DFT (PBEsol) predicts that LiCrMn3O8 (space group P-1) has a largest atomic spin magnetic moment of 2.698 μB.

DFT (PBE) gives MoReTe₄ (space group P6̄m2) (at 4 GPa) a density of states within about 0.2 eV of the Fermi energy of 0.638 states/eV per atom.